DFT results

DFT-PBEsol gives VSnO2 (vanadium tin oxide) (R-3m) an energy of formation of -1.7 eV per atom.
PET-MAD-S 1.6 (machine-learned potential) gives intermetallic RhSn2 (Cmce) (+2% uniaxial deformation along [100], cell otherwise fixed) an energy relative to the unstrained cell of 3.672 meV/atom and a uniaxial stress, positive in tension of 2.799 GPa.
G0W0+BSE predicts that CaAl2S4 (calcium aluminum sulfide) (I422) ([100] axis strained uniaxially by +1.6%) has a refractive index at 589 nm with excitons of 2.325.
HISS predicts that intermetallic EuPt (P6_3/mmc) has an elastic constant C13 of 44.41 GPa, an elastic constant C33 of 138.2 GPa, an elastic constant C44 of 26.67 GPa, a largest spin moment on one atom of 6.979 μB, a Poisson's ratio (Hill average) of 0.313 and a longitudinal speed of sound in a polycrystal of 3.031 km/s.